| crystal | space group | system | theory | remark | result |
|---|---|---|---|---|---|
| MoVS2Se2 | P3m1, no. 156 | at 4 gigapascals | rVV10 | without LO-TO splitting | maximum zone-center phonon frequency (no LO-TO splitting) 414 cm-1 |
| KLi2F3 | Immm, no. 71 | +1.6% (010) biaxial strain | PET-MAD-S 1.6 (machine-learned potential) | - | lowest optical-branch frequency at the BZ center (negative for an imaginary mode) 125.7 cm-1 |
| RbK2ReO4 | I-4 | -1.6% biaxial strain in the (001) plane | SevenNet-0 (machine-learned potential) | - | strain-induced change in total energy 1.611 meV per atom; direction-averaged in-plane stress σip (positive for tension) -0.748 GPa |
| Hf3TiCN3 | Pmm2, no. 25 | - | HISS | doubtful: the k-mesh, or the interpolation on it, may be too coarse | DOS within ~0.2 eV of EF 0.256 states/eV per atom |